First-principles data

| Compound | Symmetry | Case | Theory | V/N [Å3/atom] |
|---|---|---|---|---|
| FeNiB | Fmmm | -1% biaxial strain in the (010) plane | MACE-MPA-0 (machine-learned potential) | 8.8 |